First-principles data

(001)-oriented monoclinic HfO₂ on amorphous SiO₂, Hf atom (bonded to 7 O at 2.04 to 2.48 Å; 2.5 Å from the defect's centre; 1.5 Å into the monoclinic HfO2 from the interface) at an O vacancy (charge +2; 0.2 Å into the monoclinic HfO2 from the interface) in a stack / HSE06 ΔSCF (remark: atoms' shifts narrowly missed their lab check; one small model of the interface; includes a wider rearrangement of the stack; atoms move off their sites; the defect has rebonded away from its first site; not converged with the cell's size; the frozen core made Hf's shifts 21% too large in test molecules) / Hf 4f core-level shift relative to the same atom in the defect-free structure: 0.75 eV
HZO (Pc, No. 7), complex formed by a native oxygen interstitial and a native oxygen interstitial (Oᵢ–Oᵢ), polar orthorhombic phase, Hf and Zr in alternate (001) planes, charge +2, on the O site with 2 Hf at 2.04 to 2.13 Å and 1 Zr at 2.17 Å and the O site with 2 Zr at 2.04 to 2.16 Å and 1 Hf at 2.13 Å, atom: Hf with 8 O at 2.01 to 2.69 Å, 2.1 Å from the defect / PBEsol ΔSCF on r²SCAN geometries (remark: such values missed their lab check, which had only other elements; the frozen core may make Hf's shifts 10 to 20% too large) / Hf 4f BE shift vs. pristine crystal: 0.32 eV
all-amorphous HfO₂-on-In₂O₃ stack, Hf atom (bonded to 5 O at 1.99 to 2.25 Å and 1 N at 2.25 Å; bonded to the added N; 0.6 Å into the amorphous HfO2 from the interface) at an O vacancy with added NH (charge 0; 1.0 Å into the amorphous In2O3 from the interface) in a stack / PBEsol ΔSCF on HSE06 geometries (remark: atoms' shifts narrowly missed their lab check; one small model of the interface; the frozen core made Hf's shifts 21% too large in test molecules) / Hf 4f core-level shift relative to the same atom in the defect-free structure: 0.01 eV / Hf 4f initial-state shift referenced to the same atom without the defect: 0.07 eV / final-state relaxation contribution to the Hf 4f BE shift vs. the same atom with no defect: -0.06 eV
monoclinic HfO2 (P21/c), Bi on Hf's site, charge +1, atom: Hf with 7 O at 2.04 to 2.28 Å, 3.5 Å from the defect / PBEsol ΔSCF on r²SCAN geometries (remark: such values missed their lab check, which had only other elements; the frozen core may make Hf's shifts 10 to 20% too large) / Hf 4f BE shift vs. pristine crystal: 0.22 eV
amorphous HfO2 on amorphous InGaZnO4, Hf atom (bonded to 4 O at 1.95 to 2.01 Å and 1 F at 2.30 Å; bonded to the added F; 1.4 Å into the amorphous HfO2 from the interface) at an O vacancy with added F (charge +1; 0.8 Å into the amorphous InGaZnO4 from the interface) in a stack / PBEsol ΔSCF on HSE06 geometries (remark: atoms' shifts narrowly missed their lab check; one small model of the interface; includes a wider rearrangement of the stack; atoms move off their sites; the frozen core made Hf's shifts 21% too large in test molecules) / Hf 4f core-level shift relative to the same atom in the defect-free structure: 0.30 eV / Hf 4f initial-state shift referenced to the same atom without the defect: 0.27 eV / final-state relaxation contribution to the Hf 4f BE shift vs. the same atom with no defect: 0.03 eV
all-amorphous HfO₂-on-InGa₃Zn₂O₈ stack, Hf atom (bonded to 5 O at 1.97 to 2.18 Å; 4.4 Å into the amorphous HfO2 from the interface) in a stack / HSE06 ΔSCF (remark: atoms' shifts narrowly missed their lab check; one small model of the interface; the frozen core made Hf's shifts 21% too large in test molecules) / ΔBE(Hf 4f) vs. the amorphous HfO₂ interior mean: -0.12 eV
o-Hf₀.₅Zr₀.₅O₂(100)/a-SiO₂ heterostructure, Hf atom (bonded to 6 O at 2.10 to 2.34 Å and 1 Si at 2.83 Å; 1.9 Å from the defect's centre; 1.3 Å into the orthorhombic Hf0.5Zr0.5O2 from the interface) at an O vacancy (charge -1; spin moment 1 μB; 0.3 Å into the orthorhombic Hf0.5Zr0.5O2 from the interface) in a stack / HSE06 ΔSCF (remark: atoms' shifts narrowly missed their lab check; one small model of the interface; the alloy is an ordered stand-in; the mean of any spin-split line; the frozen core made Hf's shifts 21% too large in test molecules) / core-level Hf 4f binding-energy shift (relative to the mean line inside the orthorhombic Hf0.5Zr0.5O2 without the defect): -1.26 eV
o-HfO₂(100)/a-Al₂O₃ heterostructure, Hf atom (bonded to 7 O at 2.04 to 2.28 Å; 6.4 Å into the orthorhombic HfO2 from the interface) in a stack / r²SCAN ΔSCF on HSE06 geometries (remark: atoms' shifts narrowly missed their lab check; one small model of the interface; the frozen core made Hf's shifts 21% too large in test molecules) / ΔE_B(Hf 4f) relative to the average in the orthorhombic HfO₂ interior: 0.02 eV
a-HfO₂ between two TiN(001) contacts (5.2 extra O/nm²), Hf atom (bonded to 7 O at 2.07 to 2.36 Å; 2.9 Å from the defect's centre; 2.7 Å into the amorphous HfO2 from the electrode's outer plane) at O on N's site (in the electrode's outer plane) in a stack / PBEsol ΔSCF on r²SCAN geometries (remark: atoms' shifts narrowly missed their lab check; one small model of the interface; the stack has a lower, rebuilt form; the shift's zero is unsure by a few tenths of an eV; the frozen core made Hf's shifts 21% too large in test molecules) / E_B(Hf 4f) − ⟨E_B⟩(Hf 4f in defect-free amorphous HfO₂, 3–5.5 Å from the metal): 0.26 eV / initial-state contribution to the Hf 4f core-level shift relative to the average line 3 to 5.5 Å from the metal in defect-free amorphous HfO₂: 0.46 eV / final-state (screening) contribution to the Hf 4f binding-energy shift with respect to the mean peak position 3–5.5 Å from the metal in amorphous HfO₂ without the defect: -0.20 eV
HfO₂ on (001)-oriented Ge, Hf atom (bonded to 7 O at 1.91 to 2.29 Å; 1.7 Å into the amorphous HfO2 from the interface) in a stack / PBEsol ΔSCF on HSE06 geometries (remark: atoms' shifts narrowly missed their lab check; one small model of the interface; the frozen core made Hf's shifts 21% too large in test molecules) / ΔBE(Hf 4f) vs. the amorphous HfO₂ interior mean: -0.49 eV / initial-state contribution to the Hf 4f core-level shift relative to the mean line inside the amorphous HfO₂: -0.35 eV / final-state contribution to the Hf 4f core-level shift relative to the mean line inside the amorphous HfO₂: -0.14 eV
alpha-quartz silica (P3₂21, No. 154), complex formed by substitutional hafnium on the silicon site and a silicon vacancy defect (HfSi–VSi), charge 0, atom: Hf with 6 O at 1.89 to 2.77 Å, part of the defect / HSE06 ΔSCF on r²SCAN geometries (remark: such values missed their lab check, which had only other elements; the frozen core may make Hf's shifts 10 to 20% too large) / Hf 4f binding energy minus that of hafnium substituting for silicon in charge state 0: 0.51 eV
IGZO (P2/m, No. 10), complex formed by substitutional hafnium on the indium site and substitutional magnesium on the zinc site (HfIn–MgZn), Ga and Zn ordered in rows, charge +1, on the In site with 6 O at 2.17 to 2.23 Å, atom: Hf with 7 O at 2.07 to 2.33 Å, part of the defect / r²SCAN ΔSCF (remark: such values missed their lab check, which had only other elements; the frozen core may make Hf's shifts 10 to 20% too large) / Hf 4f binding energy minus that of hafnium substituting for gallium in charge state +1: 0.40 eV / initial-state component of the Hf 4f XPS chemical shift, referenced to hafnium substituting for gallium in the +1 charge state: 0.45 eV / final-state component of the Hf 4f CLS (vs. Hf_Ga with q = +1): -0.05 eV
HfO₂ on (001)-oriented Si, Hf atom (bonded to 5 O at 1.98 to 2.08 Å; 2.7 Å into the amorphous HfO2 from the interface) in a stack / PBEsol ΔSCF on HSE06 geometries (remark: atoms' shifts narrowly missed their lab check; one small model of the interface; the frozen core made Hf's shifts 21% too large in test molecules) / ΔBE(Hf 4f) vs. the amorphous HfO₂ interior mean: -0.53 eV / initial-state contribution to the Hf 4f core-level shift relative to the mean line inside the amorphous HfO₂: -0.48 eV / final-state contribution to the Hf 4f core-level shift relative to the mean line inside the amorphous HfO₂: -0.05 eV
HfO₂ on the In-terminated InP(001) surface, Hf atom (bonded to 6 O at 1.99 to 2.17 Å; 5.8 Å into the amorphous HfO2 from the interface) in a stack / r²SCAN ΔSCF on HSE06 geometries (remark: atoms' shifts narrowly missed their lab check; one small model of the interface; the frozen core made Hf's shifts 21% too large in test molecules) / ΔBE(Hf 4f) vs. the amorphous HfO₂ interior mean: -0.36 eV
monoclinic-phase HfO₂(010) capacitor with Mo(110) electrodes and 5.6 excess O atoms per nm², Hf atom (bonded to 7 O at 2.08 to 2.27 Å; 3.1 Å into the monoclinic HfO2(010) from the electrode's outer plane) in a stack / r²SCAN ΔSCF (remark: atoms' shifts narrowly missed their lab check; one small model of the interface; a final state screened by an electron from the metal, up to 1 eV under the poorly screened one; the shift's zero is unsure by a few tenths of an eV; the frozen core made Hf's shifts 21% too large in test molecules) / ΔBE(Hf 4f) vs. the mean in monoclinic HfO₂(010) at 3–5.5 Å from the metal: 0.03 eV
amorphous HfO₂/monolayer WSe₂ stack, Hf atom (bonded to 5 O at 1.96 to 2.18 Å; 1.6 Å into the amorphous HfO2 from the interface) in a stack / r²SCAN ΔSCF on HSE06+D3(BJ) geometries (remark: atoms' shifts narrowly missed their lab check; one small model of the interface; the frozen core made Hf's shifts 21% too large in test molecules) / ΔBE(Hf 4f) vs. the amorphous HfO₂ interior mean: 0.08 eV